Simulation summary

| Crystal | Symmetry | Functional | Remark | Bulk over shear modulus | Longitudinal sound speed [km/s] | Transverse sound speed [km/s] | Mean sound speed [km/s] | Debye temperature [K] | Minimum lattice thermal conductivity [W/(m K)] |
|---|---|---|---|---|---|---|---|---|---|
| MgAgIn | P-62m | DFT-r2SCAN | metallic, and in good metals electrons carry most of the heat | 4.58 | 3.42 | 1.41 | 1.59 | 174 | 0.47 |
| ZnGa4Al7 | P-3m1 | DFT-r2SCAN | metallic, and in good metals electrons carry most of the heat | 4.18 | 4.80 | 2.05 | 2.31 | 272 | 0.77 |
| NH4Ge3O4(BO4) | P-1 | DFT-r2SCAN | - | 2.25 | 4.95 | 2.61 | 2.92 | 396 | 1.2 |
| Ag4Zn2Al3 | C2/m | DFT-r2SCAN | metallic, and in good metals electrons carry most of the heat | 2.90 | 4.44 | 2.16 | 2.42 | 285 | 0.76 |
| BaCuO2 | P3_121 | DFT-r2SCAN | - | 3.29 | 4.58 | 2.13 | 2.40 | 281 | 0.76 |
| Ba3ZnON2 | P4/mmm | DFT-r2SCAN | - | 2.16 | 4.30 | 2.30 | 2.57 | 273 | 0.63 |
| CrPd2Pt8 | C2/m | DFT-r2SCAN | metallic, and in good metals electrons carry most of the heat | 3.27 | 4.30 | 2.00 | 2.26 | 272 | 0.76 |
| Cs8Ni3O8 | C2/m | r2SCAN+U+rVV10 | - | 3.08 | 2.68 | 1.28 | 1.43 | 145 | 0.33 |